Computed values

Ca3TeSe2 (Pmmn) | r2SCAN+rVV10 | mass density: 4.04 g cm⁻³ | formation energy ΔE_cp relative to the most competing phases: 21 meV per atom | energy of cohesion: 4.60 eV/atom
trigonal Ca6HgSn2Te9 (P-31m, No. 162) | r2SCAN | mass density: 5.21 g cm⁻³ | formation energy ΔE_cp relative to the most competing phases: 71 meV per atom | energy of cohesion: 3.51 eV/atom